orthorhombic Ca1 F4 H2 [Fddd]
functional: PET-MAD-S 1.6 (machine-learned potential)
enthalpy of formation: -2.81 eV atom⁻¹

rhombohedral Br6 Sn1 Zn1 [R-3]
functional: PET-MAD-S 1.6 (machine-learned potential)
enthalpy of formation: -0.88 eV atom⁻¹

hexagonal Bi1 Fr3 [P63/mmc]
functional: PET-MAD-S 1.6 (machine-learned potential)
enthalpy of formation: -0.34 eV atom⁻¹

hexagonal Al1 N4 Ru1 Ti2 [P-6m2]
functional: r2SCAN+D3(BJ)-ATM
enthalpy of formation: -0.87 eV atom⁻¹

tetragonal SnTiO3 [P4mm]
functional: SevenNet-l3i5+D3(BJ) (machine-learned potential)
enthalpy of formation: -2.34 eV atom⁻¹

Cs3NaO8 [C2/m]
functional: hybrid DFT (HSE06)
remark: doubtful: it includes the strain energy of another functional's geometry
enthalpy of formation: -0.50 eV atom⁻¹

monoclinic Cd3 Hg3 S2 Te4 [Pm]
functional: DFT (r2SCAN)
enthalpy of formation: -0.37 eV atom⁻¹

tetragonal Au1 Ba1 P1 [I-4m2]
functional: DFT-PBEsol
enthalpy of formation: -0.87 eV atom⁻¹

TiSnPt2S8 [C2/m]
functional: PET-OMAD-S+D3(BJ) (machine-learned potential)
enthalpy of formation: -0.72 eV atom⁻¹

monoclinic N1 Nb1 Ta1 [Cm]
functional: PET-OMAD-S (machine-learned potential)
enthalpy of formation: -1.08 eV atom⁻¹

orthorhombic Cl5 Na4 Tl1 [Immm]
functional: hybrid DFT (HSE06)
enthalpy of formation: -1.74 eV atom⁻¹

triclinic C28H24N2O4Te4 [P-1]
functional: r2SCAN+D3(BJ)
enthalpy of formation: -0.09 eV atom⁻¹

tetragonal Hf1 Ru5 Si4 [P4/mmm]
functional: DFT (LDA)
enthalpy of formation: -0.68 eV atom⁻¹

tetragonal Cu1 Pt3 Rh1 [I4mm]
functional: hybrid DFT (HSE06)
remark: doubtful: it includes the strain energy of another functional's geometry
enthalpy of formation: -0.05 eV atom⁻¹

monoclinic Ag2 Hg1 S2 Sn1 Te2 [C2]
functional: DFT (LDA)
remark: doubtful: it includes the strain energy of another functional's geometry
enthalpy of formation: -0.16 eV atom⁻¹

Mg2CuHg3O6 [C2/m]
functional: DFT (r2SCAN)
enthalpy of formation: -1.27 eV atom⁻¹

tetragonal Mn2 N1 [P42/mnm]
functional: DFT-PBEsol
enthalpy of formation: -0.41 eV atom⁻¹

SrAuBi [P-6m2]
functional: TM
remark: doubtful: it includes the strain energy of another functional's geometry
enthalpy of formation: -0.62 eV atom⁻¹

orthorhombic Cu1 Ti1 Zr1 [Cmmm]
functional: PET-OMat-S (machine-learned potential)
enthalpy of formation: -0.09 eV atom⁻¹

cubic Cr1 Zn12 [Im-3]
functional: hybrid DFT (HSE06)
remark: not the ground state; doubtful
enthalpy of formation: 0.08 eV atom⁻¹

triclinic Be1 Cd6 S2 Te8 Zn3 [P1]
functional: DFT (r2SCAN)
enthalpy of formation: -0.59 eV atom⁻¹

rhombohedral Co6 Fe2 Ni1 Sc3 [R-3m]
functional: PET-OMat-S (machine-learned potential)
enthalpy of formation: -0.26 eV atom⁻¹

BaSnCuSe3 [P21/m]
functional: DFT-PBEsol
enthalpy of formation: -0.88 eV atom⁻¹

tetragonal Al1 Fe2 Si1 [P4/mmm]
functional: hybrid DFT (HSE06)
enthalpy of formation: 0.04 eV atom⁻¹